Computed values

* LaYSc2O8 (#8): HSE06+BSE (remark: doubtful) lowest direct exciton binding energy 1.245 eV, lowest bright exciton energy 3.989 eV
* MgTe (R-3m), sheet, 2 layers: G0W0+BSE lowest direct exciton binding energy 0.498 eV
* CsCN5O2 (Cc): HSE06+BSE lowest direct exciton binding energy 3.867 eV, lowest bright exciton energy 3.036 eV
* YClBr2 (#12): HSE06+BSE lowest direct exciton binding energy 1.029 eV, lowest bright exciton energy 4.330 eV, 589 nm refractive index with excitonic contributions included 2.003
* BaSrSi (110) (#216), 5.5 Å thick film: HSE06+BSE lowest direct exciton binding energy 0.420 eV, lowest bright exciton energy 0.326 eV
* ZrTiO4 (#119): HSE06+BSE lowest direct exciton binding energy 0.616 eV, 589 nm refractive index with excitonic contributions included 2.341; vs experiment: ZrTiO4 (Pbcn): refractive index = 2.2 (film, at 500 nm)
* Tl2SeI4 (101) (#139), 5.9 Å thick film: HSE06+BSE lowest direct exciton binding energy 1.516 eV, lowest bright exciton energy 1.737 eV
* WInO4 (#164): HSE06+BSE lowest direct exciton binding energy 1.440 eV, lowest bright exciton energy 4.210 eV, 589 nm refractive index with excitonic contributions included 1.969
* VGe3O8 (#71): HSE06+BSE lowest direct exciton binding energy 2.360 eV, lowest bright exciton energy 2.697 eV
* SiSbSe3 (R-3), sheet, 1 layer: HSE06+BSE lowest direct exciton binding energy 0.482 eV, lowest bright exciton energy 1.789 eV
* Ga2SeS (#6), atomically thin sheet, number of layers: 1: HSE06+BSE lowest direct exciton binding energy 0.650 eV
* GaAl4N5 (Immm): HSE06+BSE lowest direct exciton binding energy 0.370 eV, 589 nm refractive index with excitonic contributions included 2.258